Task: estimate the r2SCAN result for the F-F pair (F off-centre on a vacant Ru site) in Ru [P63/mmc] (96-site supercell, 2.22 Å apart, on lattice sites 2.65 Å apart, sharing no host neighbours, each F beside 2 Ru).
Answer: change in the relaxation volume on pairing -0.6 Å³, largest displacement of a host atom 0.07 Å, Bader charge of F -0.66 e, shortest F-Ru distance (the lower of its 2 distinct values) 2.06 Å, shortest F-Ru distance (the higher of its 2 distinct values) 2.08 Å and displacement of F off the lattice site (the lower of its 2 distinct values) 0.77 Å

Task: estimate the r2SCAN result for a pair of substitutional cobalt atoms on the Cu sublattice of copper [Fm3̄m, no. 225] (supercell of 108 sites, pair 2.52 Å apart on sites 2.53 Å apart with 4 host neighbours in common, moments aligned parallel).
Answer: change in the relaxation volume on pairing -0.6 Å³, largest displacement of a host atom 0.01 Å, Bader charge of Co 0.17 e, shortest Co-Cu distance 2.53 Å and displacement of Co off the lattice site 0.00 Å

Task: estimate the r2SCAN result for the arsenic–carbon pair, where arsenic replaces silicon and carbon is displaced from the center of a vacant nickel site, in nickel monosilicide [Pnma, no. 62] (structure type: MnP, supercell: 96 sites, pair distance: 4.22 Å, site-to-site distance: 3.48 Å, shared host neighbors: none, C coordination: 4 Si + 1 Ni).
Answer: change in the relaxation volume on pairing -0.1 Å³, largest displacement of a host atom 0.53 Å, Bader charge of As -0.11 e, shortest As-Ni distance 2.31 Å, displacement of As off the lattice site 0.05 Å and Bader charge of C -2.53 e

Task: estimate the r2SCAN result for the H-O interstitial pair in ruthenium monoaluminide [Pm3̄m, no. 221] (CsCl-structured host, 108-site supercell, separation 3.76 Å, disjoint first-neighbour shells, local environment of H: 2 Ru, 2 Al and of O: 2 Al, 2 Ru).
Answer: change in the relaxation volume on pairing 0.0 Å³, largest displacement of a host atom 0.32 Å, Bader charge of H -0.53 e, shortest H-Ru distance 1.65 Å, Bader charge of O -1.42 e and shortest O-Al distance 1.81 Å